Simulation summary

orthorhombic Ca$_7$RuN$_6$ (space group Pbcn, no. 60) | r2SCAN+SOC | spin-splitting energy ΔE (VB): 0.00 meV | spin-splitting parameter α of the valence band: 0.00 eV Å | spin-splitting energy ΔE (CB): 0.00 meV | coefficient α of the linear-in-k spin splitting in the conduction band: 0.00 eV Å
C15H16Cl2N2Pd (space group P-1) | r2SCAN+SOC | spin-splitting energy ΔE (VB): 0.00 meV | spin-splitting parameter α of the valence band: 0.00 eV Å | spin-splitting energy ΔE (CB): 0.00 meV | coefficient α of the linear-in-k spin splitting in the conduction band: 0.00 eV Å
monoclinic tristrontium phosphate (Sr$_3$(PO$_4$)$_2$) (space group P2$_1$/c, no. 14) | r2SCAN+SOC | spin-splitting energy ΔE (VB): 0.00 meV | spin-splitting parameter α of the valence band: 0.00 eV Å | spin-splitting energy ΔE (CB): 0.00 meV | coefficient α of the linear-in-k spin splitting in the conduction band: 0.00 eV Å
trigonal RbNaSeO$_3$ (space group P-3m1, no. 164) | r2SCAN+SOC | spin-splitting energy ΔE (VB): 0.00 meV | spin-splitting parameter α of the valence band: 0.00 eV Å | spin-splitting energy ΔE (CB): 0.00 meV | coefficient α of the linear-in-k spin splitting in the conduction band: 0.00 eV Å